formation of AlH₃* and N(CH₃)₃* from AlH₃(N(CH₃)₃)* on the (111)-oriented Rh surface; harmonic transition-state theory on rev-vdW-DF2 (remark: this method missed its lab check on barriers; it probably has a faster way to split); log10 k_fwd (s⁻¹) at 200 °C -1.6; log10 k_fwd (s⁻¹) at 300 °C 1.0; log10 k_fwd (s⁻¹) at 400 °C 2.9; log10 of the reverse rate coefficient in s⁻¹ per surface site at 300 °C, for unit coverages of the reacting species 3.7; log10 of the reaction probability per gas-surface collision at 300 °C 0.0
the reaction Ir(C2H4)2(Cp)* → Ir(C2H4)2* + (Cp)* on Ir(111); harmonic transition-state theory on r2SCAN+rVV10//rev-vdW-DF2 (remark: the same calculation in rev-vdW-DF2 missed its lab check on barriers; the path may rise further; only an estimate, as no saddle converged); log10 k_fwd (s⁻¹) at 200 °C 7.7; log10 k_fwd (s⁻¹) at 300 °C 8.8; log10 k_fwd (s⁻¹) at 400 °C 9.5; log10 of the reverse rate coefficient in s⁻¹ per surface site at 300 °C, for unit coverages of the reacting species -18.5; log10 of the reaction probability per gas-surface collision at 300 °C 0.0
H-elimination step BH₂OCH(CH₂N(CH₃)₂)(CH₃)(ad) → BHOCH(CH₂N(CH₃)₂)(CH₃)(ad) + H(ad) on Ni(111); harmonic transition-state theory on RPBE//rev-vdW-DF2; log10 k_fwd (s⁻¹) at 200 °C 13.0; log10 k_fwd (s⁻¹) at 300 °C 13.1; log10 k_fwd (s⁻¹) at 400 °C 13.1; log10 of the reverse rate coefficient in s⁻¹ per surface site at 300 °C, for unit coverages of the reacting species 9.2; log10 of the reaction probability per gas-surface collision at 300 °C -4.4
reaction CuI* + BH2* → Cu* + BH2I* on Cu(111); harmonic transition-state theory on rev-vdW-DF2 (remark: this method missed its lab check on barriers; no saddle was found on the path; a reactant or product has no intact minimum); log10 of the forward rate constant in s⁻¹ at 200 °C, per site at unit coverages 10.2; log10 of the forward rate constant in s⁻¹ at 300 °C, per site at unit coverages 10.7; log10 of the forward rate constant in s⁻¹ at 400 °C, per site at unit coverages 11.1
step in which adsorbed CH₂CCH and adsorbed O react to give adsorbed CHCCH and adsorbed OH on Mo(321); harmonic transition-state theory on r2SCAN+rVV10//rev-vdW-DF2 (remark: the same calculation in rev-vdW-DF2 missed its lab check on barriers); log10 of the forward rate constant in s⁻¹ at 200 °C, per site at unit coverages -3.3; log10 of the forward rate constant in s⁻¹ at 300 °C, per site at unit coverages -0.4; log10 of the forward rate constant in s⁻¹ at 400 °C, per site at unit coverages 1.6; log10 of the reverse rate coefficient in s⁻¹ per surface site at 300 °C, for unit coverages of the reacting species 2.0
splitting of a C6 chain into CCCC and C2 (all adsorbed) on the aluminum-terminated (110) face of Al₃Ta, chain-C6: a chain of bare carbon atoms; harmonic transition-state theory on rev-vdW-DF2 (remark: this method missed its lab check on barriers); log10 k_fwd (s⁻¹) at 200 °C 2.0; log10 k_fwd (s⁻¹) at 300 °C 3.8; log10 k_fwd (s⁻¹) at 400 °C 5.0; log10 of the reverse rate coefficient in s⁻¹ per surface site at 300 °C, for unit coverages of the reacting species 7.1
reaction Ru(Me-amd)* + O* → Ru(CH3NC(CH3)NCH2)* + OH* on Ru(10-15), Me-amd: N,N'-dimethylacetamidinate; harmonic transition-state theory on RPBE//rev-vdW-DF2; log10 of the forward rate constant in s⁻¹ at 200 °C, per site at unit coverages -1.1; log10 of the forward rate constant in s⁻¹ at 300 °C, per site at unit coverages 1.3; log10 of the forward rate constant in s⁻¹ at 400 °C, per site at unit coverages 3.1; log10 of the reverse rate coefficient in s⁻¹ per surface site at 300 °C, for unit coverages of the reacting species 0.2
reaction Ta((CH3)3CN)(N(CH3)2)(NH)* → Ta((CH3)3CN)(HN(CH3)2)N* on N-terminated ε-TaN(10-11); harmonic transition-state theory on RPBE//rev-vdW-DF2; log10 k_fwd (s⁻¹) at 200 °C -5.4; log10 k_fwd (s⁻¹) at 300 °C -2.2; log10 k_fwd (s⁻¹) at 400 °C 0.0; log10(k_−1/s⁻¹), reverse step, T = 300 °C 4.7
CH₃CHC* → CH₂CHC* + H* on the Si-terminated C54-TiSi₂(111) surface; harmonic transition-state theory on optB88-vdW//rev-vdW-DF2 (remark: the same calculation in rev-vdW-DF2 missed its lab check on barriers); log10 k_fwd (s⁻¹) at 200 °C 0.6; log10 k_fwd (s⁻¹) at 300 °C 2.8; log10 k_fwd (s⁻¹) at 400 °C 4.3; log10 of the reverse rate coefficient in s⁻¹ per surface site at 300 °C, for unit coverages of the reacting species 5.5
the reaction MoOCl4* → MoOCl3* + Cl* on Si-terminated hexagonal MoSi2(10-11); harmonic transition-state theory on optB88-vdW//rev-vdW-DF2 (remark: the same calculation in rev-vdW-DF2 missed its lab check on barriers; it probably has a faster way to split); log10 k_fwd (s⁻¹) at 200 °C 11.5; log10 k_fwd (s⁻¹) at 300 °C 11.7; log10 k_fwd (s⁻¹) at 400 °C 11.9; log10 of the reverse rate coefficient in s⁻¹ per surface site at 300 °C, for unit coverages of the reacting species 3.7; log10 of the reaction probability per gas-surface collision at 300 °C 0.0
*HN(CH₃)₂ → *N(CH₃)₂ + *H on t-WSi₂(112) (tetragonal phase, Si-terminated); harmonic transition-state theory on r2SCAN+rVV10//rev-vdW-DF2 (remark: the same calculation in rev-vdW-DF2 missed its lab check on barriers); log10 k_fwd (s⁻¹) at 200 °C 3.5; log10 k_fwd (s⁻¹) at 300 °C 5.2; log10 k_fwd (s⁻¹) at 400 °C 6.3; log10 of the reverse rate coefficient in s⁻¹ per surface site at 300 °C, for unit coverages of the reacting species -0.8; log10 of the reaction probability per gas-surface collision at 300 °C 0.0
decomposition of chemisorbed or physisorbed CH₂C(N)N to surface-bound CH₂CN and N on Ni/Si-terminated NiSi(111); harmonic transition-state theory on RPBE//rev-vdW-DF2; log10 k_fwd (s⁻¹) at 200 °C 0.6; log10 k_fwd (s⁻¹) at 300 °C 3.0; log10 k_fwd (s⁻¹) at 400 °C 4.6; log10 of the reverse rate coefficient in s⁻¹ per surface site at 300 °C, for unit coverages of the reacting species 2.0
reaction Al(hfac)I* → AlI* + hfac* on Al-terminated θ-CuAl2(001), hfac: hexafluoroacetylacetonate; harmonic transition-state theory on rev-vdW-DF2 (remark: this method missed its lab check on barriers; the saddle has no imaginary mode on a rigid slab); log10 k_fwd (s⁻¹) at 200 °C 6.0; log10 k_fwd (s⁻¹) at 300 °C 7.3; log10 k_fwd (s⁻¹) at 400 °C 8.3
reaction Al(CH3CH(CH2)CH3)(EtCp)* → Al(CH3CH(CH2)CH3)* + (EtCp)* on Al/Co-terminated CoAl(110); harmonic transition-state theory on r2SCAN+rVV10//rev-vdW-DF2 (remark: the same calculation in rev-vdW-DF2 missed its lab check on barriers; the program warned about an electronic state; the energy of spin polarization is rev-vdW-DF2's; the slab's lower magnetic state isn't used); log10 k_fwd (s⁻¹) at 200 °C 7.7; log10 k_fwd (s⁻¹) at 300 °C 8.7; log10 k_fwd (s⁻¹) at 400 °C 9.4
Al(N(CH₃)₂)Cl(ads) → Al(N(CH₃)₂)(ads) + Cl(ads) on γ-TiAl(110) (Al termination); harmonic transition-state theory on optB88-vdW//rev-vdW-DF2 (remark: the same calculation in rev-vdW-DF2 missed its lab check on barriers); log10 k_fwd (s⁻¹) at 200 °C 3.9; log10 k_fwd (s⁻¹) at 300 °C 5.4; log10 k_fwd (s⁻¹) at 400 °C 6.5; log10 of the reverse rate coefficient in s⁻¹ per surface site at 300 °C, for unit coverages of the reacting species 12.7
decomposition of chemisorbed or physisorbed Ti(NH₂)F to surface-bound Ti(NH₂) and F on N/Ti-terminated TiN(100); harmonic transition-state theory on rev-vdW-DF2 (remark: this method missed its lab check on barriers); log10 k_fwd (s⁻¹) at 200 °C -6.3; log10 k_fwd (s⁻¹) at 300 °C -2.7; log10 k_fwd (s⁻¹) at 400 °C -0.2; log10 of the reverse rate coefficient in s⁻¹ per surface site at 300 °C, for unit coverages of the reacting species 11.1
the reaction SiFI* → SiI* + F* on Si-terminated NbSi2(10-12); harmonic transition-state theory on r2SCAN+rVV10//rev-vdW-DF2 (remark: the same calculation in rev-vdW-DF2 missed its lab check on barriers; the surface itself rearranges); log10 k_fwd (s⁻¹) at 200 °C 7.0; log10 k_fwd (s⁻¹) at 300 °C 8.0; log10 k_fwd (s⁻¹) at 400 °C 8.6
step in which adsorbed WOF₄ and adsorbed Al react to give adsorbed WOF₃ and adsorbed AlF on W(110); harmonic transition-state theory on rev-vdW-DF2 (remark: this method missed its lab check on barriers; the path may rise further; only an estimate, as no saddle converged); log10 of the forward rate constant in s⁻¹ at 200 °C, per site at unit coverages 12.8; log10 of the forward rate constant in s⁻¹ at 300 °C, per site at unit coverages 12.8; log10 of the forward rate constant in s⁻¹ at 400 °C, per site at unit coverages 12.9; log10 of the reverse rate coefficient in s⁻¹ per surface site at 300 °C, for unit coverages of the reacting species -1.5
decomposition of chemisorbed or physisorbed AlFI₃ to surface-bound AlFI₂ and I on Al/Ir-terminated IrAl(110); harmonic transition-state theory on rev-vdW-DF2 (remark: this method missed its lab check on barriers; a bond is so stretched that an adsorbate may be little more than its pieces; the saddle has no imaginary mode on a rigid slab; the barrier may be too low, as DFT didn't follow the whole path); log10 k_fwd (s⁻¹) at 200 °C 11.9; log10 k_fwd (s⁻¹) at 300 °C 12.0; log10 k_fwd (s⁻¹) at 400 °C 12.0
reaction Mo(N(CH3)2)2(NH2)* → Mo(N(CH3)2)(NH2)* + N(CH3)2* on Mo/N-terminated β-Mo2N(001); harmonic transition-state theory on rev-vdW-DF2 (remark: this method missed its lab check on barriers); log10 k_fwd (s⁻¹) at 200 °C 6.0; log10 k_fwd (s⁻¹) at 300 °C 6.9; log10 k_fwd (s⁻¹) at 400 °C 7.5; log10 of the reverse rate coefficient in s⁻¹ per surface site at 300 °C, for unit coverages of the reacting species 6.8
SiCl₃OCH(CH₂N(CH₃)₂)(CH₃)* → dmap* + SiCl₃* on Ni-terminated δ-Ni₂Si(100) (b < a < c), dmap: 1-dimethylamino-2-propoxide; harmonic transition-state theory on RPBE//rev-vdW-DF2 (remark: it probably has a faster way to split; DFT didn't follow the whole path); log10 k_fwd (s⁻¹) at 200 °C -0.4; log10 k_fwd (s⁻¹) at 300 °C 1.8; log10 k_fwd (s⁻¹) at 400 °C 3.4; log10 of the reverse rate coefficient in s⁻¹ per surface site at 300 °C, for unit coverages of the reacting species -3.1; log10 of the reaction probability per gas-surface collision at 300 °C -17.7
BHCl₂* → BHCl* + Cl* on Co(0001); harmonic transition-state theory on r2SCAN+rVV10//rev-vdW-DF2 (remark: the same calculation in rev-vdW-DF2 missed its lab check on barriers); log10 k_fwd (s⁻¹) at 200 °C 11.9; log10 k_fwd (s⁻¹) at 300 °C 12.1; log10 k_fwd (s⁻¹) at 400 °C 12.2; log10 of the reverse rate coefficient in s⁻¹ per surface site at 300 °C, for unit coverages of the reacting species 7.0; log10 of the reaction probability per gas-surface collision at 300 °C 0.0
splitting of surface-bound Ir(C₂H₄) into one iridium adatom and adsorbed C₂H₄ on the silicon-terminated (011) face of IrSi (unit-cell edges b < a < c); harmonic transition-state theory on optB88-vdW//rev-vdW-DF2 (remark: the same calculation in rev-vdW-DF2 missed its lab check on barriers); log10 k_fwd (s⁻¹) at 200 °C -0.3; log10 k_fwd (s⁻¹) at 300 °C 2.1; log10 k_fwd (s⁻¹) at 400 °C 3.7; log10 of the reverse rate coefficient in s⁻¹ per surface site at 300 °C, for unit coverages of the reacting species 8.3